DFT results

HfPo (space group P63/mmc) by OFR2 → calculated energy band gap 0.0 eV
ordered Sc2Ga0.5Al0.5N (space group P-6m2), (11-20) facet, 6.4 Å thick layer by HISS → calculated energy band gap 0.0 eV
LaSb (space group P4/mmm) by MGGAC → calculated energy band gap 0.0 eV; vs experimental value: LaSb (NaCl type, Fm-3m): band gap = 0 eV (a metal, no gap)
ordered K0.5Rb1.5Al2As2O (space group P1) by hybrid DFT (HSE06) → calculated energy band gap 2.6 eV
Y4Ni2Ru2Ga (space group Cm) by optB88-vdW → calculated energy band gap 0.0 eV
In3Al2AsSb4 (space group C2), (100) surface, 5.0 Å film by DFT (r2SCAN) → calculated energy band gap 1.0 eV
Y3Ni2Si2 (space group Immm) by optPBE-vdW → calculated energy band gap 0.0 eV
Sr2ZnPAs (space group Cmc21), (110) facet, 16.3 Å thick layer by DFT (PBEsol) → calculated energy band gap 0.7 eV
CaMnRuGe2 (space group I-4m2) by hybrid DFT (HSE06) → calculated energy band gap 0.0 eV
Ta2AlC MAX phase (space group P63/mmc), (10-10) facet, 13.3 Å thick layer by HSEsol+SOC → calculated energy band gap 0.0 eV; vs experimental value: bulk Ta2AlC (211 MAX phase, P63/mmc): band gap = 0 eV (a metal, no gap)
CoAu5Sn2 (space group Pm) by hybrid DFT (HSE06) → calculated energy band gap 0.0 eV
ordered Hg0.75Zn0.25S (space group Cm), (010) facet, 6.1 Å thick layer by hybrid DFT (HSE06) → calculated energy band gap 2.0 eV
Ag5SF4 (space group I4/m), (110) facet, 11.0 Å thick layer by DFT (PBEsol) → calculated energy band gap 0.0 eV
ordered In0.8Ga0.2P0.8Sb0.2 (space group Imm2), (010) facet, 4.2 Å thick layer by DFT (PBEsol) → calculated energy band gap 0.5 eV
ordered Ga0.4Al0.6Sb (space group I-4m2), (100) facet, 8.7 Å thick layer by DFT (r2SCAN) → calculated energy band gap 1.0 eV
NiAuSn2 (space group Pmmn), (100) facet, 3.8 Å thick layer by PBEsol+DMFT → calculated energy band gap 0.0 eV
TaTiWMo5 (space group P42/mmc) by hybrid DFT (HSE06) → calculated energy band gap 0.0 eV
Ta3NbC (space group C2/m), (110) facet, 6.3 Å thick layer by HSE12s → calculated energy band gap 0.0 eV
SrAu2SnS4 (space group I222), (100) facet, 12.9 Å thick layer by DFT (PBEsol) → calculated energy band gap 1.3 eV
BaPtO3 (barium platinate) (space group C2/m) by vdW-DF-cx → calculated energy band gap 1.7 eV
SrIn5 (space group P6/mmm), (10-10) surface, 13.4 Å film by hybrid DFT (HSE06) → calculated energy band gap 0.0 eV
Ca3InGa, slab cut parallel to the (001) plane, ~8 Å slab cut parallel to {110} of the tetragonal parent structure, with Y occupying the outermost Ca sites by hybrid DFT (HSE06) → calculated energy band gap 0.0 eV
ordered Hf0.5Zr0.5S1.5Se0.5 (space group C2/m), two-dimensional (2D) nanosheet, 3L by WC → calculated energy band gap 0.7 eV
BaIr2Sn2 (space group Fddd), (010) facet, 8.6 Å thick layer by DFT (PBEsol) → calculated energy band gap 0.0 eV
HfMn2Al4 (space group I4/mmm) by rVV10 → calculated energy band gap 0.0 eV
CaSc4Ga5 (space group P4/mmm) by r2SCAN+D3(BJ)-ATM+SOC → calculated energy band gap 0.0 eV
CoTeMoO6 (space group P21212), two-dimensional (2D) nanosheet, layer count 1 by PBEsol+DMFT (remark: not the ground state) → calculated energy band gap 2.2 eV
CoNi2Cu (space group P4/mmm), (110) facet, 5.2 Å thick layer by DFT (PBEsol) → calculated energy band gap 0.0 eV
TlHF2, slab cut parallel to the (100) plane, thickness ≈ 9 Å, indices referred to the ordered cell, Cl substituted for the outermost F by hybrid DFT (HSE06) → calculated energy band gap 3.7 eV
Hf2NiC (space group Cmcm), (001) facet, 8.4 Å thick layer by BLYP → calculated energy band gap 0.0 eV
AuInBi (space group C2/m) by DFT (PBEsol) → calculated energy band gap 0.0 eV
CaCuBi (space group F-43m), (110) facet, 4.7 Å thick layer by DFT (r2SCAN) → calculated energy band gap 0.2 eV